DFT results

Formula & Space group & System & Method & Remark & Result \\
\hline
TaNiP$_{2}$ & Pnma & r2SCAN-relaxed structure, b < a < c & r2SCAN meta-GGA & - & product of bulk resistivity and electron mean free path for current along a, with constant mean free path 21.1 ×10⁻¹⁶ Ω m²; ρλ along the b axis at constant λ 24.6 ×10⁻¹⁶ Ω m²; ρ₀λ product along c (constant mean free path approximation) 35.1 ×10⁻¹⁶ Ω m²; resistivity scaling figure of merit ρλ (constant-λ approximation, from orientation-averaged σ) 25.7 ×10⁻¹⁶ Ω m² \\
gas-phase reaction TaCl4(NHiPr) → TaHCl4 + HN=CMe2 & - & - & transition-state theory on r2SCAN-D4//PBE0-D3(BJ) & not checked against measurements; the saddle lies below the separated products & log10 of the high-pressure-limit unimolecular rate constant k∞ in s⁻¹ at 200 °C -3.9; log10 of the high-pressure-limit unimolecular rate constant k∞ in s⁻¹ at 300 °C -0.9; log10 of the high-pressure-limit unimolecular rate constant k∞ in s⁻¹ at 400 °C 1.2 \\
a-SiO$_{2}$ with an OH site density of 4.1 sites/nm² & - & reaction O-H* + SiH(NMe2)3 → O-SiH(NMe2)2* + HNMe2 (SiH(NMe2)3 = tris(dimethylamino)silane) at a full inhibitor layer of (dimethylamino)trimethylsilane (bound by SiMe3(NMe2) + H* → SiC3H9* + C2H7N; 2.8 per nm²), 10 Pa gas pressure, 1.45 nm² cell & transition-state theory on rev-vdW-DF2//r2SCAN+rVV10 & not checked against measurements; a higher saddle may lie on the way; an unconfirmed saddle; one patch of a glass that a learned potential made; the slab has a lower form; with estimated vibrations & Arrhenius parameter E$_{a}$ for the rate constant from the adsorbed state at 250 °C 2.30 eV; log10 of the first-order rate constant for reaction of the adsorbed species, in s⁻¹, at 250 °C -11.2; log10 of the reaction probability at 250 °C -25.3 \\
interstitial O in amorphous Ga-Zn oxide (Ga:Zn = 1:1) & - & at a site where it rests at charge 0 as a peroxide ion, with O bonded to Ga at 1.94 Å, Zn at 2.05 Å, Zn at 2.06 Å, and O bonded to Zn at 1.95 Å, Zn at 2.33 Å, Zn at 2.41 Å & HSE06 hybrid DFT & a learned potential made the glass; not checked against measurements, and a related check on crystals missed; one site in one model & ε(2-/0) − E$_{v}$ 1.25 eV \\
oxygen vacancy in amorphous In–Ga–O (In:Ga = 3:1) & - & - & HSE06 (relaxed in HSE06) & a learned potential made the glass; not checked against measurements; the RPA puts such levels lower in energy; leaves out sites that trap nothing; some of its traps are shallow in r2SCAN, and may ionise in a larger cell & std. dev. of the charge-state transition level ε(+2/0) over sites 0.32 eV; standard deviation of the (+2/0) charge transition level over sites, after any downhill hop in each charge state 0.35 eV; σ[ε(+2/0)] over sites, both charges kept on one site 0.28 eV \\
ZrSb & P213 & r2SCAN structure & r2SCAN + spin-orbit coupling + Boltzmann transport with a constant relaxation time & the same calculation in r2SCAN missed its lab check on Hall coefficients for a constant mean free path; the mean Hall coefficient's sign depends on the scattering that is assumed & low-field Hall coefficient R$_{0}$ at T = 295 K -1.06 ×10⁻¹⁰ m³/C \\
the reaction NH3* → NH2* + H* on Mo/Si-terminated tetragonal MoSi2(110) & - & - & harmonic transition-state theory on RPBE//rev-vdW-DF2 & - & log10 of the forward rate constant in s⁻¹ at 200 °C -2.5; log10 of the forward rate constant in s⁻¹ at 300 °C 0.2; log10 of the forward rate constant in s⁻¹ at 400 °C 2.1; log10 of the backward rate constant in site⁻¹ s⁻¹ at 300 °C and unit coverages 2.0; log10 γ at 300 °C, γ = reaction probability per gas-surface collision -9.7 \\
amorphous Ga-Zn-O with Ga:Zn = 2:1 & - & O atom (bonded to 4 Ga; 3.69 Å from the defect) at an O vacancy (charge +2; the missing O was bonded to 3 Ga; nearest metals Ga at 2.0 Å, Ga at 2.2 Å, Ga at 2.4 Å, Zn at 3.1 Å and Ga at 3.1 Å) & r2SCAN meta-GGA & not checked against measurements; a learned potential made the glass; without the cell's charged background, about 0.2 eV higher per unit of positive charge; with the core hole its sign may differ & O 1s BE shift (initial state only) vs. mean O BE of the defect-free film 1.07 eV; O 1s BE shift (initial state only, same atom, defective minus pristine) 0.58 eV \\
amorphous HfO2 with 6.7 OH per nm² & - & HfI4 adsorbed on a full inhibitor layer of ethanol (bound by EtOH + OH* → C2H5O* + H2O; 5.9 per nm²), less one molecule per cell,, 1.19 nm² cell & transition-state theory on optB88-vdW//r2SCAN+rVV10 & not checked against measurements; one patch of a glass that a learned potential made; with estimated vibrations & Arrhenius activation energy of molecular desorption at 250 °C 0.88 eV; lg(k$_{des}$/s⁻¹), molecular desorption, T = 150 °C 7.3; lg(k$_{des}$/s⁻¹), molecular desorption, T = 250 °C 9.4; lg(k$_{des}$/s⁻¹), molecular desorption, T = 350 °C 10.7 \\
B4 AlN with 8.33% As occupancy of the anion site & - & unstrained single-domain Al$_{48}$N$_{44}$As$_{4}$ supercell & r2SCAN meta-GGA & not checked against measurements & elastic stiffness coefficient c11 (Voigt notation) 358 GPa; elastic stiffness coefficient c12 (Voigt notation) 128 GPa; elastic stiffness coefficient c13 (Voigt notation) 92 GPa; elastic stiffness coefficient c33 (Voigt notation) 364 GPa; elastic stiffness coefficient c44 (Voigt notation) 107 GPa \\
K + Kr system (two neutral atoms in free space) & - & energies in the center-of-mass system, collision at zero impact parameter, lowest state found & scalar-relativistic r2SCAN & not checked against measurements & internuclear separation at closest approach for E = 1 eV 2.512 Å; internuclear separation at closest approach for E = 3 eV 2.189 Å; internuclear separation at closest approach for E = 10 eV 1.821 Å; internuclear separation at closest approach for E = 30 eV 1.468 Å; internuclear separation at closest approach for E = 100 eV 1.089 Å; internuclear separation at closest approach for E = 300 eV 0.804 Å \\
beta-silicon nitride & - & Ge$_{Si}$-V$_{N}$ pair, N sublattice position coordinated by 3 Si atoms, mean separation 1.73 Å, total spin magnetization 0 μB (charge state +3), 1 μB (charge state +2) & r2SCAN meta-GGA & one charge is never the lowest (negative U); one vibration describes it poorly; one charge would lose its carrier to a band; such barriers missed their lab check, and real ones can be far lower & E$_{b}$,p (classical, CC diagram, q = +2 before capture) 0.59 eV \\
the gas-phase dissociative ionization e⁻ + Sb(OEt) → Sb⁺ + OEt + 2 e⁻ & - & - & B2GP-PLYP-D3(BJ)//ωB97X-D3(BJ) & not checked against measurements; an atom's spin-orbit lowering may be too small; a structure keeps a stray imaginary mode & thermochemical reaction threshold ΔE(0 K) 11.13 eV \\
V + Br system (two neutral atoms in free space) & - & different orbitals for different spins, lowest state found & scalar-relativistic LDA & unlike r2SCAN's & number of spin-up minus spin-down electrons with the atoms 1 Å apart 0.00; number of spin-up minus spin-down electrons with the atoms 1.1 Å apart 4; number of spin-up minus spin-down electrons with the atoms 1.2 Å apart 2; number of spin-up minus spin-down electrons with the atoms 1.3 Å apart 2; number of spin-up minus spin-down electrons with the atoms 1.4 Å apart 2; number of spin-up minus spin-down electrons with the atoms 1.5 Å apart 2 \\
the gas-phase ligand exchange Ti(CH3)Cl3 + Si2H6 → TiH(CH3)Cl2 + SiH3SiH2Cl & - & - & ωB97M-V//ωB97X-D3(BJ) & - & Eckart κ(T) for the highest transition state at T = 100 °C 1; Eckart κ(T) for the highest transition state at T = 200 °C 1; Eckart κ(T) for the highest transition state at T = 300 °C 1; Eckart κ(T) for the highest transition state at T = 400 °C 1 \\
CNH$_{2}$* → CNH* + H* on Al/Co-terminated CoAl(110) & - & - & harmonic transition-state theory on rev-vdW-DF2 & this method missed its lab check on barriers & log10 of the forward rate constant in s⁻¹ at 200 °C -0.2; log10 of the forward rate constant in s⁻¹ at 300 °C 2.1; log10 of the forward rate constant in s⁻¹ at 400 °C 3.7; log10 of the backward rate constant in site⁻¹ s⁻¹ at 300 °C and unit coverages 0.4 \\